DFT results

r2SCAN meta-GGA run on (210) twin boundary in monoclinic ZrO₂ (remark: from thin grains and few k-points, so it can be tenths of an eV off; the two grains' band edges are offset, which narrows the gap) finished: highest occupied level relative to the bulk valence band maximum = -0.03 eV, lowest empty level relative to the bulk conduction band minimum = -0.01 eV
RPBE//rev-vdW-DF2 run on CO overlayer on C54 TiSi₂(131) (mixed Si/Ti termination, a < b < c), cell cross-section 1.11 nm^2 (remark: not checked against measurements; the surface itself rearranges; a forced packing, past saturation) finished: mean adsorption energy per adsorbate (negative if bound) (14.5 per nm²) = -0.10 eV